Calculated properties

At the r²SCAN level, mode I cleavage on (111) in magnesium aluminium oxide (space group Fd-3m) (spinel structure, cut between atomic planes 0.58 Å apart, with Mg outermost on one side and Al on the other) (remark: on a k-mesh that may miss the band edges) shows a calculated bandgap at a rigid opening displacement of 1.4 Å of 0.39 eV, a calculated bandgap at a rigid opening displacement of 1.9 Å of 0.00 eV, a calculated bandgap at a rigid opening displacement of 2.6 Å of 0.00 eV and a calculated bandgap at a rigid opening displacement of 3.6 Å of 0.00 eV.
At the HSE06 on r2SCAN geometries level, AlN (P63mc) with C on 6.25% of the Al sites (3.0×10²¹ cm⁻³) (periodic array of neutral dopants, at the undoped r2SCAN lattice, site symmetry m, no spin-orbit coupling) (remark: not checked against measurements) shows a mean energy of the minority-spin C p level in the conduction band (above the valence band edge) of 5.88 eV, a bottom of the minority-spin C p level in the conduction band (above the valence band edge) of 5.59 eV, a top of the minority-spin C p level in the conduction band (above the valence band edge) of 5.99 eV, a filling of the minority-spin C p level in the conduction band of 0.0 % and a share on C of the minority-spin C p level in the conduction band of 45 %.
At the HISS level, self-trapped holes (a peroxide at charge +2) in amorphous InGaZnO4 of low density (5.53 g/cm³) (on atoms within a few Å of an O site at the top of the valence band, originally bonded to Ga at 1.95 Å, Zn at 1.97 Å, Zn at 2.04 Å, Zn at 2.08 Å, Fermi level at the conduction band minimum, against the perfect film) (remark: a learned potential made the glass; not checked against measurements, and a related check on crystals missed; a single hole may be bound too weakly; one site in one model; includes a lasting rearrangement of the glass; a lower form of another sort isn't counted) shows a formation energy in charge state +1 of 2.73 eV.
At the BEEF-vdW on rev-vdW-DF2 geometries level, an ordered monolayer of the alkyne C6H10 (R-C≡CH → RCC* + ½ H2, R = butyl) on bare Pt(111) (3.75 molecules per nm², 1 per cell) (remark: not checked against measurements) shows an energy of reaction per attached molecule starting from the unfunctionalised substrate and the gas (negative if downhill) of -0.91 eV and a work function of the unfunctionalized surface of 5.92 eV.
At the HSE level, a defect pair of a N-on-O substitution and a N-on-O substitution in monoclinic hafnium(IV) oxide (space group P2₁/c) (on the O site with 3 Hf neighbours at a mean 2.08 Å and the O site with 3 Hf neighbours at a mean 2.08 Å, net spin 1 μB at charge +3 and 2 μB at charge +2, in a metastable form at charge +3) (remark: it has rearranged away from the named sites; the spin is unsure) shows a ΔQ (+3/+2) of 2.77 amu^½ Å and a largest atomic displacement between the +3 and +2 charge states of 0.15 Å.
At the r2SCAN+rVV10 level, a Si dangling bond back-bonded to three Si atoms near the SiO₂/Si(001) interface (model 3) (0.8 Å into the Si from interface 2, total charge 0, reaction: Si• + NH3 → Si-NH2 + H) (remark: one path at one site in one model; the bonds that change differ from those named; the released atom ends up bonded, not free; the products have a lower arrangement; not checked against measurements) shows a reverse barrier of 0.74 eV.
At the r²SCAN level, the 11 O atoms (those within 4 Å of the defect) at an O vacancy holding one H (charge +1; as H on metal; the missing O was bonded to 1 Ga and 2 Zn; nearest metals Zn at 1.7 Å, Zn at 2.0 Å, Ga at 2.9 Å, Ga at 3.0 Å and Ga at 3.4 Å) in amorphous Ga-Zn-O with Ga:Zn = 1:1 (remark: not checked against measurements; a learned potential made the glass; without the cell's charged background, about 0.2 eV higher per unit of positive charge) shows an average O 1s XPS binding-energy shift (initial-state approximation, referenced to the same atoms without the defect) of 0.01 eV.
At the ωB97X-D3(BJ) level, the reactant adduct in the vapor-phase protolysis step Ta(CH₃O)₃F₂ + CH₃OH → Ta(CH₃O)₄F + HF (singlet) shows a r(Ta–F) of the scissile bond of 1.95 Å, a Ta–F Mayer BO (bond cleaved in the reaction) of 0.85, a r(H–O) of the scissile bond of 0.97 Å, a H–O Mayer BO (bond cleaved in the reaction) of 0.93, a r(Ta–O) for the bond made in the reaction of 2.31 Å and a Mayer bond order of the Ta–O bond formed in the reaction of 0.34.
At the HISS level, a Pd-on-Zr substitution in monoclinic zirconium(IV) oxide (net spin 1 μB at charge +1 and 0 μB at charge 0) (remark: the same atoms are lower as another defect; the host also self-traps holes; such barriers missed their lab check, and real ones can be far lower) shows a classical hole capture barrier at charge 0 from the configuration coordinate diagram of 0.00 eV and an activation barrier for capture of a hole at charge 0, Marcus model of 0.00 eV.
At the optB88-vdW//rev-vdW-DF2 level, the reaction Al(CH₃)₂Cl* → Al(CH₃)Cl* + CH₃* on Al/Ir-terminated IrAl(110) precovered with 2.9 CH₂CHCH₂ per nm² (1.02 nm² cell) (remark: the same calculation in rev-vdW-DF2 missed its lab check on clean surfaces' barriers; no saddle, and the path may rise further) shows a proposed-path barrier height above the adsorbed initial state of 0.34 eV and a highest energy on the proposed pathway, relative to the vapor-phase reactant of -1.39 eV.
At the ωB97M-V/SMD//B3LYP-D4 level, the aqueous oxidation of the Si-H bond of Si-H on the dimer of a nine-atom cage cut from Si(100) and capped with H (a cluster model of silicon) by H2SO5 (3 further explicit waters, etchant at 1 mol/L, its parts already together, one-step oxidation) (remark: this method missed its lab check; the change with temperature is unreliable; B3LYP-D4 and ωB97M-V disagree, so the saddle may be misplaced; probably too high, as this functional overestimates saddles with a long O-O bond) shows an effective activation Gibbs energy at 80 °C (maximum rise above the lowest preceding minimum, reactants included) of 147.9 kJ mol⁻¹, a per-bond log10 TST rate (rate in s⁻¹) for 1 M preassociated etchant at T = 80 °C of -9.0, an effective activation Gibbs energy at 130 °C (maximum rise above the lowest preceding minimum, reactants included) of 156.7 kJ mol⁻¹ and a per-bond log10 TST rate (rate in s⁻¹) for 1 M preassociated etchant at T = 130 °C of -7.4.
According to r2SCAN+rVV10, a 4-atom W cluster on α-cristobalite SiO2(101) with 4.9 Si-H per nm² (lowest heaped or upright form) has a r_min(W-W) within the cluster of 2.27 Å, a shortest interatomic distance to O in the surface of 2.33 Å, a total Bader charge of the cluster of 0.21 e, a sum of the Hirshfeld spin moments of the cluster atoms of 0.1 μ_B and a cluster–substrate binding energy excluding the relaxation of the detached cluster (positive = bound) of 1.35 eV.